formula  symmetry  system  theory  remark  result
Ruddlesden-Popper strontium orthotitanate  -  scandium replacing strontium, substituted fraction x = 1/10  HSE06  doubtful  net spin magnetisation per cell 0.500 μ_B; highest spin magnetic moment among all atomic sites 0.104 μ_B
monoclinic LaScGeO$_{5}$  C2/c  barium replacing lanthanum, substituted fraction x = 1/4  PBEsol  -  net spin magnetisation per cell 1 μ_B; highest spin magnetic moment among all atomic sites 0.570 μ_B
CuAu-type copper indium sulfide  -  tellurium replacing indium, substituted fraction x = 1/8  LDA  -  net spin magnetisation per cell 0.988 μ_B; highest spin magnetic moment among all atomic sites 0.351 μ_B
Pd9Au2Ag  P4/mmm  Co substituting for Au, 1 in 4  PBEsol  doubtful  net spin magnetisation per cell 4.036 μ_B
Ba2Zr3O8  C2/m  neutral Li interstitial, 26-atom cell  r²SCAN  doubtful: the moment doesn't fit the electron count, so bands are partly filled on this k-mesh  net spin magnetisation per cell 0.557 μ_B; highest spin magnetic moment among all atomic sites 0.072 μ_B
triclinic Ag$_{2}$ZnSnS$_{3}$Te  P1  iodine replacing tellurium, substituted fraction x = 1/5  r²SCAN  doubtful: the moment doesn't fit the electron count, so bands are partly filled on this k-mesh  net spin magnetisation per cell 0.750 μ_B; highest spin magnetic moment among all atomic sites 0.141 μ_B
trigonal MnNiCl$_{6}$  P$\bar{3}$1m  neutral interstitial hydrogen, 24 atoms/cell  mTASK  -  net spin magnetisation per cell 16 μ_B; highest spin magnetic moment among all atomic sites 4.010 μ_B
orthorhombic V$_{3}$O$_{7}$ (trivanadium heptoxide)  Pmmn  chlorine replacing oxygen (site 1 of 3), substituted fraction x = 1/28  r2SCAN+rVV10  -  net spin magnetisation per cell 5 μ_B; highest spin magnetic moment among all atomic sites 1.336 μ_B
trigonal GaAl$_{3}$As$_{4}$  P3m1  neutral vacant arsenic site (site 4 of 8), 64 atoms/cell  LDA  doubtful  net spin magnetisation per cell 0.311 μ_B; highest spin magnetic moment among all atomic sites 0.024 μ_B
cation-ordered rocksalt lithium orthoniobate  -  germanium replacing niobium, substituted fraction x = 1/4  PBEsol  -  net spin magnetisation per cell 0.999 μ_B; highest spin magnetic moment among all atomic sites 0.185 μ_B
Cs2InCrI6  Fm-3m  neutral In vacancy, 40-atom cell  r²SCAN  not the ground state; doubtful: the moment doesn't fit the electron count, so bands are partly filled on this k-mesh  net spin magnetisation per cell 12.25 μ_B; highest spin magnetic moment among all atomic sites 3.333 μ_B
hexagonal Ni$_{2}$Mo$_{3}$O$_{8}$  P6$_{3}$mc  antimony replacing nickel (6-fold site), substituted fraction x = 1/4  TASK  -  net spin magnetisation per cell 5 μ_B
rocksalt lead selenide  -  palladium replacing lead, substituted fraction x = 1/16  SOGGA  doubtful: the moment doesn't fit the electron count, so bands are partly filled on this k-mesh  net spin magnetisation per cell 0.515 μ_B; highest spin magnetic moment among all atomic sites 0.190 μ_B
scheelite-type zirconium silicate  -  arsenic replacing oxygen, substituted fraction x = 1/16  PBEsol  -  net spin magnetisation per cell 1 μ_B; highest spin magnetic moment among all atomic sites 0.288 μ_B
TiIrCoGe  I-4m2  neutral Ti-on-Ge antisite, 32-atom cell  r2SCAN+rVV10  doubtful: the moment doesn't fit the electron count, so bands are partly filled on this k-mesh  net spin magnetisation per cell 1.269 μ_B; highest spin magnetic moment among all atomic sites 0.442 μ_B
stibioclaudetite (SbAsO$_{3}$)  -  zinc replacing antimony, substituted fraction x = 1/8  rVV10  -  net spin magnetisation per cell 1 μ_B; highest spin magnetic moment among all atomic sites 0.136 μ_B
chalcopyrite CdGeAs2  I-42d  W substituting for Ge, 1 in 8  LDA  doubtful: the moment doesn't fit the electron count, so bands are partly filled on this k-mesh  net spin magnetisation per cell 1.185 μ_B; highest spin magnetic moment among all atomic sites 0.635 μ_B
Ba2RuO2Se2  C2/m  As substituting for Se, 25% As  r²SCAN  -  net spin magnetisation per cell 3 μ_B; highest spin magnetic moment among all atomic sites 1.222 μ_B
MgY2O4  Imma  Hf substituting for Y (6-fold site), 1 in 8  BLYP  doubtful  net spin magnetisation per cell 0.222 μ_B; highest spin magnetic moment among all atomic sites 0.060 μ_B
cubic Fr$_{2}$LaAgBr$_{6}$  Fm$\bar{3}$m  neutral lanthanum self-interstitial, 40 atoms/cell  PBEsol  doubtful: the moment doesn't fit the electron count, so bands are partly filled on this k-mesh  net spin magnetisation per cell 2 μ_B; highest spin magnetic moment among all atomic sites 0.544 μ_B
fergusonite YNbO4  C2/c  Mn substituting for Nb, 1 in 4  r2SCAN+rVV10  -  net spin magnetisation per cell 2 μ_B; highest spin magnetic moment among all atomic sites 1.607 μ_B
trigonal CsSrSbBr$_{6}$  P312  neutral antimony on the bromine site, 27 atoms/cell  LAK  -  net spin magnetisation per cell 2 μ_B; highest spin magnetic moment among all atomic sites 0.678 μ_B
trigonal Nb$_{6}$Mn$_{3}$O$_{11}$  P$\bar{3}$m1  neutral niobium self-interstitial, 40 atoms/cell  r²SCAN  not the ground state; doubtful: the moment doesn't fit the electron count, so bands are partly filled on this k-mesh  net spin magnetisation per cell 28.62 μ_B; highest spin magnetic moment among all atomic sites 4.342 μ_B
In3AlN4  Pc  C substituting for N (site 4 of 4), 1 in 16  r2SCAN+D4  -  net spin magnetisation per cell 1 μ_B; highest spin magnetic moment among all atomic sites 0.399 μ_B